H-terminated Ge(100)-(2×1) (one H per dimer atom), gain peak (mostly the N-C stretch of CH3 bonded to N; the lower in wavenumber of 2 such) in the infrared difference spectrum (after less before, reacting groups only, field normal to the surface, 20 cm-1 line width) of the step Ge-H* + Hf(NEtMe)4 → Ge-Hf(NEtMe)3* + HNEtMe, simulation cell of 1.3 nm²
functional: r²SCAN+rVV10
remark: the product may have lower forms
wave number (harmonic): 992 1/cm

beta-Si₃N₄, complex formed by a Hf-on-Si substitution and a P-on-Si substitution, ground-state configuration in each charge state
functional: HSE06
remark: not checked against measurements
V_rel (q = -3, E_F = VBM): 14.8 Å³
ΔV_rel (q = -3, E_F = E_C): 8.2 Å³
dΔE_f/dε for (001) in-plane biaxial strain (positive in tension), q = -3, ε_F = 0 at the VBM: -529 meV/%
strain derivative of the defect formation energy for uniaxial stress along [100] (tensile strain positive), charge state -3, E_F at the VBM, minimum over defect orientations: -232 meV/%
upper limit over orientations of the formation energy vs. tensile strain slope, uniaxial stress along [100], charge -3, Fermi energy at the valence band edge: -71 meV/%

initially bare amorphous InGaZnO4, then modified (O replaced by 2 F: 7.7 per nm²), recoil ejection of In from the surface, kick along the outward normal to the In atom, which has 2 In-O and 4 In-F bonds to the surface and lies 1.78 Å below the highest atom, 1.16 nm² cell at 0 K, one trajectory after a recoil of 8.822 eV
functional: r²SCAN molecular dynamics
remark: may be off, as the trajectory didn't conserve energy well; a learned potential made the glass
polar ejection angle θ of InF₃ at the moment of escape: 18 degrees
lateral kinetic energy of InF₃ as it clears the surface: 0.05 eV
rotation-vibration kinetic energy of the InF₃ fragment as it breaks free of the surface: 0.83 eV
total kinetic energy of the slab atoms at the moment the InF₃ comes clear: 1.05 eV
largest displacement of any substrate atom when the InF₃ fragment breaks free of the surface: 0.98 Å

alpha-quartz SiO₂, complex formed by a C-on-O substitution and a C-on-Si substitution, ground-state configuration in each charge state
functional: r2SCAN
remark: not checked against measurements
(+2/+1) defect level above the top of the valence band: 0.96 eV
pressure coefficient of the (+2/+1) transition level relative to the valence band maximum: 42 meV/GPa
pressure derivative of the (+2/+1) level depth below the conduction-band minimum: 51 meV/GPa

bare GaAs(110) surface, Cl atom (bonded to Ga of the surface) of reacted SiHCl3 (split into Cl2HSi (on As) and Cl (on Ga)), adsorbate coverage of 0.74 per nm²
functional: PBEsol ΔSCF on r²SCAN+rVV10 geometries
remark: its lab check passed, but had no case like this; other products may be lower
E_B(Cl 2p3/2) (adsorbate-free surface E_vac = 0, calibrated to one experimental line): 202.89 eV

the gas-phase insertion SiH2I2 + SiF2 → SiH2ISiF2I
functional: ωB97X-D3(BJ)
Si–I distance in the product (broken bond): 3.88 Å
Si–I Mayer bond order in the product (broken bond): 0.04
Si-Si distance (new bond in the product): 2.32 Å
Si-Si Mayer bond order (new bond in the product): 0.91
product Si-I bond length (bond formed by the reaction): 2.40 Å
Mayer bond index for the Si-I bond formed in the product: 1.21

SiO₂-on-silicon system with (001) substrate orientation, Si atom (bonded to 3 Si at 2.34 to 2.39 Å and 1 P at 2.35 Å; bonded to the added P; 2.4 Å into the Si from the interface) at P on Si's site with added H (charge +2; 2.7 Å into the Si from the interface) in a stack
functional: r²SCAN ΔSCF on HSE06 geometries
remark: atoms' shifts narrowly missed their lab check; one small model of the interface; the frozen core made Si's shifts 12% too large in test molecules
ΔE_B(Si 2p) relative to the same atom in the defect-free system: 1.15 eV

monoclinic HfO₂ (P2₁/c), complex formed by a Sn-on-Hf substitution and the H interstitial, N↑ − N↓ equivalent to 0 μB at q = -1 and 1 μB at q = -2, higher-lying local minimum at q = -2
functional: HSE06
remark: one charge is never the lowest (negative U); the pair isn't bound at some charges; from an extrapolated curve; such values missed their lab check
relaxation energy in charge state -2, from the equilibrium geometry of charge state -1: 1.06 eV
Huang–Rhys factor for lattice relaxation after the charge-state change -1 → -2, evaluated in charge state -2: 23

gas-phase protolysis Al(CH₃CH(CH₃)O)(CH₃)Cl + HCl → Al(CH₃CH(CH₃)O)Cl₂ + CH₄
functional: transition-state theory with Eckart tunneling on PBE0-D3(BJ)//ωB97X-D3(BJ)
remark: the same calculation in ωB97M-V missed its lab check on rates
log₁₀ of the rate coefficient in cm³ molecule⁻¹ s⁻¹ at 100 °C in the high-pressure limit: -14.2
log₁₀ of the rate coefficient in cm³ molecule⁻¹ s⁻¹ at 200 °C in the high-pressure limit: -14.0
log₁₀ of the rate coefficient in cm³ molecule⁻¹ s⁻¹ at 300 °C in the high-pressure limit: -13.9
log₁₀ of the rate coefficient in cm³ molecule⁻¹ s⁻¹ at 400 °C in the high-pressure limit: -13.8

indium cluster containing 2 atoms, supported on iridium(111), minimum-energy surface-parallel geometry
functional: r²SCAN+rVV10
shortest In-In bond length in the cluster: 3.22 Å
d_min to surface Ir: 2.78 Å
Bader net charge on the supported cluster (positive = electron-deficient): 1.01 e
cluster net spin magnetic moment from Hirshfeld analysis: 0.0 μ_B
energy to detach the cluster from the support with its shape held frozen (positive if bound): 6.01 eV

TaP (I4₁md), suspended (001)-oriented film, 1.14 nm in thickness,, asymmetric slab of 8 atomic layers, ordered Cl adlayer (9 atoms/nm²) on the Ta-terminated top surface
functional: RPBE on rescaled r²SCAN geometries
electronic density of states D(E_F) per atom of the conducting material: 0.347 states/(eV atom)

*Zn(C₂H₅)₂Cl → *Zn(C₂H₅)₂ + *Cl over W(110)
functional: rev-vdW-DF2
remark: this method missed its lab check; a bond is so stretched that an adsorbate may be little more than its pieces; no saddle, as the path falls straight to the products; the top lies below the separated reactants or products
proposed-path barrier height above the adsorbed initial state: -0.04 eV

near-interfacial C_i defect in the SiO₂-on-4H-SiC(112̄0) structure, 1.3 Å into the amorphous SiO2 from interface 2, bonded to 1 C + 1 H + 1 O + 1 Si at charge +2, bonded to 1 O + 2 Si at charge -2
functional: HSE06
remark: one site in one model; this method missed its lab check
C1̄3 A_iso for the atom with the most unpaired spin in the -1 charge state: 63.4 MHz

wurtzite AlN (P63mc), Sc on Al's site next to Ti on Al's site, charge -1, spin 1, about Cs symmetry, nucleus: Al with 4 N at 1.81 to 1.91 Å, 3.18 Å from the atom with the most spin, mean of 2 alike
functional: HSE06
quadrupole coupling constant C_Q(²⁷Al): -4.01 MHz
asymmetry parameter η: 0.55
local spin population from Voronoi analysis: 0.009 electrons
l = 0 projected spin population in the atom's PAW sphere: 0.002 electrons
atomic p spin population ρ_p (PAW sphere): 0.003 electrons
atomic d spin population ρ_d (PAW sphere): 0.001 electrons

corundum (Al₂O₃), F-on-O substitution, spin magnetic moments of 1 and 0 μB in charge states 0 and -1, respectively
functional: DD-r²SCAN
remark: one charge is never the lowest (negative U); it has rearranged away from the named sites
configuration-coordinate difference ΔQ between the q = 0 and q = -1 equilibrium geometries: 5.63 amu^½ Å
largest atomic displacement between the 0 and -1 charge states: 0.90 Å

Ni(CO)₄(ads) on (Ni,Si)-terminated NiSi(111) with Cl preadsorbed at 5.2 nm⁻², A = 1.16 nm²
functional: RPBE//rev-vdW-DF2
remark: the same calculation in rev-vdW-DF2 missed its lab check on clean surfaces; an adsorbed state may be short-lived; it binds differently on the clean surface
shift in adsorption energy vs. the clean surface (positive if weaker): -0.27 eV